Calculated properties

Crystal, Space group, System, Method, Ionization potential [eV]
La2Ti2O7, -, "(110) film, about 12 Å thick (on the ordered crystal's own axes), with Se for the outermost O", HISS, 7.21
Zn2Cd2MgSe5(11-20) surface, No. 160, 8.3 Å thick layer, LDA, 5.99
Sb6SeTe8, No. 12, "free-standing 2D crystal, 2 layers thick", HSE06+D3, 4.99
SrSiV2O8(10-10) surface, No. 147, 9.2 Å thick layer, PBEsol, 8.35
HgZnO2, R-3m, "(11-20) surface, 9.6 Å film", SCAN+rVV10, 5.78
Cs2N3Br(100) surface, No. 127, 12.5 Å thick layer, PBEsol, 5.13
Ti2HfGeO8(001) surface, No. 71, 9.8 Å thick layer, LDA+U, 7.18
TiS3, -, free-standing 2D crystal, HSE12s, 5.82